Simulation summary

1. Ta3Al3C5 in P63/mmc, no. 194, under 10 GPa pressure: DFT (PBEsol) cell length a 3.204 Å, c 26.23 Å, density 9.739 g/cm^3, mean NN distance 2.058 Å, min. C–1NN distance 1.850 Å, maximum first-shell C–neighbour separation r_max 2.226 Å
2. ordered Hf0.25Ti0.75O2 in C222, no. 21, +2.4% uniaxial strain parallel to [010]: DFT (LDA) cell length a 5.322 Å, unit cell dimension b 9.988 Å, c 5.327 Å, density 5.279 g/cm^3, mean NN distance 1.918 Å, min. Ti–1NN distance 1.892 Å
3. hcp copper, -2.4% (11-20) biaxial strain: DFT (PBEsol) cell length a 2.497 Å, c 4.020 Å, density 9.483 g/cm^3, mean NN distance 2.476 Å, min. Cu–1NN distance 2.476 Å, maximum first-shell Cu–neighbour separation r_max 2.595 Å; vs lab value: unstrained Cu (fcc, Fm-3m): density = 8.92 g/cm³ (298 K)
4. HoFe6Ge6 in Cmcm, no. 63: DFT (PBE) cell length a 8.160 Å, unit cell dimension b 17.68 Å, c 5.108 Å